Simulation summary

| Formula | System | Method | Remark | Result |
|---|---|---|---|---|
| wurtzite AlN with Sr on 12.5% of the cation sites and Ti on 12.5% of the cation sites | stress-free, one quasi-random Al36Sr6Ti6N48 cell | HSE | this method missed its lab check | computed VBM–CBM gap (counting any defect levels) 2.13 eV |
| hydrogen interstitial near the heterointerface of an amorphous HfO2 film on amorphous Al2O3 | distance to interface 2 = 4.5 Å, in a-HfO2, CN(O) = 1 at q = +1, CN(Hf) = 2 at q = -1 | TASK | one site in one model; shallow levels aren't counted | stable charge state at the VBM of amorphous HfO2 1 e; charge state of lowest formation energy at the conduction band minimum of amorphous HfO2 -1 e |